Simulation summary

| compound | space group | case | method | remark | Hirshfeld magnetic moment of Si at the dislocation core [μ_B] |
|---|---|---|---|---|---|
| Fe | Im-3m | Si on Fe's site at the 1/2⟨111⟩ edge dislocation, Burgers vector 1/2⟨111⟩, line along ⟨112⟩, glide plane (110), one defect per 7.0 Å of line | RPBE | functionals differ widely in iron | 0.08 |